First-principles data

TaBeB (P63/mmc), (0001) surface by DFT (r2SCAN) -> surface formation energy 4.0 J/m^2
orthorhombic Li₂TaNbO₄ (Pmma) by MPB, on r2SCAN+rVV10 with the gap of HSE06 -> minimum waveguide pitch (two guides, λ = 633 nm) 499 nm
monoclinic PbSbTe₃ (Cm) by DFT (r2SCAN) -> mean atomic volume 34 Å³ per atom
Y2Mn2O7 (Fd-3m) by r2SCAN+U -> bulk modulus 205 GPa
Sn2SbTe2 (R3m), temperature: 300, bands: hse06, carriers: electrons, doping: 19 by AMSET without the carriers' screening of phonons (r2SCAN's bands fitted to HSE06's, with spin-orbit coupling) -> AMSET thermopower at n = 10¹⁹ cm⁻³ and T = 300 K -219 μV K⁻¹, maximum n-type power factor at 300 K (AMSET) 48.1 μW/(cm K²), peak n-type thermoelectric power factor S²σ at 300 K along the most favorable axis, from AMSET 50.4 μW/(cm K²), AMSET n-type PF_best/PF_worst at 300 K and the optimal doping for the best axis 1.2, maximum n-type thermoelectric figure of merit at 300 K for an assumed κL 0.85
monoclinic Cu₇S₃Cl₄ (Cm) by DFT (r2SCAN) -> mean atomic volume 19 Å³ per atom
rhombohedral TlPrTe₂ (R-3m), carriers: electrons by PBEsol, with HSE06's band energies -> electron density-of-states effective mass (HSE06) 1.86 m_0
(211) tetragonal HgZnGeS₄ surface (I-4) by r2SCAN+rVV10 -> surface formation energy 0.5 J/m^2
ScAl3N4 (P63mc) by DFT (r2SCAN) -> shear modulus G 90.1 GPa, elastic modulus (E) 233 GPa
trigonal BaZn₂P₂ (P-3m1) by DFT (r2SCAN) (remark: with a line 78% as strong at 137 cm⁻¹) -> wavenumber of the most intense Raman band in the region above 50 cm⁻¹ 78 cm^-1
cubic Pd₆TeS₈ (Fm-3m) by r2SCAN+rVV10 -> shear modulus G 23 GPa, elastic modulus (E) 64 GPa
trigonal Pt₂Ga₃ (P-3m1) by DFT (r2SCAN) -> volumetric mass density 12.15 g/cc, ΔE vs. competing phases 19 meV/atom, E_coh per atom 4.61 eV per atom, D(EF) 0.24 per eV per atom
orthorhombic La₃BiO₇ (Cmcm) by hybrid DFT (HSE06) -> total magnetic moment per atom 0.0 Bohr magnetons per atom
cubic Dy₁₂Pb₄B₃C (Im-3m) by r2SCAN, with independent particles -> imaginary part of the film's refractive index at 365 nm 2.92, film RI at 365 nm 3.29
(001) tetragonal BaAg₂GeS₄ surface (I-42m) by DFT (r2SCAN) -> VBM depth below vacuum 5.3 eV
monoclinic TiSb₂S₅ (C2/m) by r2SCAN+D4 -> shear modulus G 14 GPa, elastic modulus (E) 34 GPa
monoclinic Sb₂Se₃ (P2₁/m), temperature: 600, bands: hse06, carriers: electrons, doping: 19 by strained cells' levels (r2SCAN, without spin-orbit coupling) -> electron deformation potential 3.4 eV
trigonal Ga₃Ge₂As₃H₄Cl₄ (P3m1) by r2SCAN with independent particles and HSE06's gap, where absorption reaches 1 per μm -> absorption onset (α = 1 μm⁻¹) 1.64 eV
rhombohedral CoAlSe₃ (R3m) by r2SCAN+rVV10 -> bulk modulus 47 GPa
CsGaSBr2 (P-1) by hybrid DFT (HSE06) -> E_f -1.3 eV per atom
hexagonal Zr₄B₆S (P-6m2) by DFT (r2SCAN) -> volumetric mass density 6.04 g/cc, ΔE vs. competing phases 25 meV/atom, E_coh per atom 6.90 eV per atom, D(EF) 0.11 per eV per atom
MgNi4P3 (P4/mmm) by DFT (r2SCAN) -> calculated band gap Eg 0.0 eV
orthorhombic RaTaNbSe₄ (Pbcm), temperature: 600, bands: hse06, carriers: holes, doping: 19 by strained cells' stresses (r2SCAN) -> longitudinal elastic modulus (AMSET input) 109 GPa
LiZr3TaN6 (Ia-3) by DFT (r2SCAN) -> volumetric mass density 6.93 g/cc, ΔE vs. competing phases 220 meV/atom, E_coh per atom 6.43 eV per atom